Calculated properties

Ba3SrAsSe2I (space group Pm, monoclinic)
functional: DFT-r2SCAN
hole mass (harmonic mean over directions): 0.528 m_e
highest zone-centre vibration of the computed cell: 149.9 cm⁻¹
energy of mixing from Ba4AsSe2I and Sr4AsSe2I in the P2/m structure: 11.29 meV/atom

TiSi3C4 (space group P-4m2, tetragonal)
functional: GFN1-xTB (tight binding)
hole mass (harmonic mean over directions): 1.223 m_e
shear modulus (Hill average): 85.69 GPa
Young's modulus (Hill average): 222.7 GPa
elastic constant C11: 362.7 GPa
elastic constant C12: 75.33 GPa

SrCaSi (space group P42/mmc)
functional: DFT-r2SCAN
hole mass (harmonic mean over directions): 0.633 m_e

Al3AsSb2 (space group P3m1, trigonal)
functional: WC
hole mass (harmonic mean over directions): 0.176 m_e

GaAl2As2P (space group Cm, monoclinic)
functional: DFT-r2SCAN
hole mass (harmonic mean over directions): 0.254 m_e

MgCdHg2S4 (space group Pm, monoclinic)
functional: DFT-PBEsol
hole mass (harmonic mean over directions): 0.272 m_e
shear modulus (Hill average): 16.38 GPa
Young's modulus (Hill average): 44.99 GPa
highest zone-centre vibration of the computed cell: 336.4 cm⁻¹
energy of mixing from MgHgS2 and CdHgS2 in the Pmc21 structure: 1.581 meV/atom
Poisson's ratio (Hill average): 0.373

HfGeO4 (space group C2221)
functional: DFT-PBEsol
remark: doubtful
hole mass (harmonic mean over directions): 2.687 m_e

In5Ga2As3P4 (space group R3m, rhombohedral)
functional: DFT-r2SCAN
hole mass (harmonic mean over directions): 0.129 m_e

Sr2BN2Cl (space group R-3m, rhombohedral)
functional: DFT-r2SCAN
remark: doubtful
hole mass (harmonic mean over directions): 3.789 m_e

InGaV2O8 (space group C2/m)
functional: PBEsol+U
remark: doubtful
hole mass (harmonic mean over directions): 1.878 m_e

RbClF2 (space group R-3m)
functional: DFT-PBEsol
remark: doubtful
hole mass (harmonic mean over directions): 3.787 m_e

BaCa2F6 (space group Immm, orthorhombic)
functional: OFR2
remark: doubtful
hole mass (harmonic mean over directions): 3.345 m_e